one-shot HSE06 on r2SCAN+rVV10 orbitals and geometries predicts that a substrate-free film of 8 cation planes cut parallel to (100) from a halite-type MgO crystal (Fm-3m) (2×2 in-plane cell, uptake of 5 H2O per face per 35 Å²) (remark: not checked against measurements) has an energy relative to the bulk rock salt (Fm-3m) phase and free H2O at 0 K of -91.2 meV per cation.